α-cristobalite SiO2 (101) with a trimethylsiloxy grafting density of 2.4 nm⁻² and a surface OH density of 2.4 nm⁻², C atom (in a molecule with no bond to the surface; bonded to H, C and N; 0.5 Å above the adsorbate-free surface's top heavy atom) of intact adsorbed imidazole, adsorption density 0.61 nm⁻² by PBEsol ΔSCF on r2SCAN+rVV10 geometries (remark: not checked against measurements; one of several forms of this termination) => core-level C 1s binding-energy shift (relative to C bonded to H, C and N in gaseous imidazole, 1.37 and 1.37 Å from its heavy neighbours) -0.58 eV
silver impurity at the (11-24)[1-100] symmetric tilt boundary in hexagonal close-packed ruthenium, one impurity atom per 0.65 nm² by DFT-r2SCAN (remark: not checked against measurements; the host has moments that may be an artifact) => free-surface segregation energy from a substitutional site in bulk Ru (negative if bound) (solute at its most stable site on either fracture surface) -2.65 eV
zinc-blende indium monophosphide, Bi replacing In, spin state with total moment 1 μB for defect charge +1 and 0 μB for defect charge 0 by DD-r2SCAN (remark: such values missed their lab check) => relaxation energy (charge +1, from the geometry of charge 0) 0.15 eV, Huang Rhys factor (charge +1, from the geometry of charge 0) 6.2, effective phonon energy (charge +1, along the +1/0 configuration coordinate) 22 meV, relaxation energy (charge 0, from the geometry of charge +1) 0.16 eV, Huang Rhys factor (charge 0, from the geometry of charge +1) 6.4, effective phonon energy (charge 0, along the +1/0 configuration coordinate) 22 meV
reaction Ni(tmeda)Cl2* → Ni(tmeda)Cl* + Cl* on Ni/Si-terminated NiSi(010) (axes b < a < c), tmeda: tetramethylethylenediamine by rev-vdW-DF2 (remark: the barrier may be too low, as DFT didn't follow the whole path; it probably has a faster way to split) => Ni-Cl distance in the transition state (breaking bond) 2.60 Å, magnitude of the transition state's imaginary frequency (rigid slab) 69 cm-1, net Bader charge on the adsorbate in the transition state -0.55 e, zero-point correction to the forward barrier -0.02 eV
monoclinic ZrO2 (P21/c), F on O's site next to Mg on Zr's site, charge 0, spin 1/2, on the O site with 3 Zr at a mean 2.09 Å, about C1 symmetry, nucleus: O with 3 Zr at 2.03 to 2.18 Å, 2.91 Å from the atom with the most spin by r2SCAN on HSE06 geometries (remark: this charge is never the stable one; in a test radical the isotropic part was over 25% off the all-electron value) => isotropic ¹⁷O hyperfine coupling a -5.89 MHz, axial ¹⁷O hyperfine coupling b (A∥ = a + 2b) -6.10 MHz
a single Nb adatom on Ir(100) by RPBE (remark: the same calculation in r2SCAN+rVV10 missed its lab check on metal adatoms) => adsorption energy from the free atom (negative if bound) -7.515 eV
InAl3As4 (P-43m), I replacing As, ordered alloy, under the most favorable growth conditions for the defect, Δμ_I = -1.06 eV and Δμ_As = -0.76 eV relative to the elemental phases by r2SCAN with HSE06 band edges (remark: not converged with the cell's size; not checked against measurements) => formation energy with Fermi level at valence band top (charge +2) 0.07 eV, formation energy with Fermi level at valence band top (charge +1) 1.73 eV, formation energy with Fermi level at valence band top (charge 0) 3.42 eV, formation energy with Fermi level in mid gap 2.22 eV
Si(110), with one H on each top Si atom, etch step H2O2(g) → H2O (near the surface, with no covalent bond to it) + O (on the site's own Si and its neighbour Si), with the surface's Si-Si (the named bond) parted (the first reaction of H2O2 near the Si-Si chain bond of (*Si)(*SiH)2SiF), 1.25 nm² cell by HSE06-D3(BJ)//r2SCAN+rVV10 (remark: not checked against measurements) => adsorption energy before reaction (negative if bound) -0.23 eV, reaction energy (from the separated reactants to the product) -4.96 eV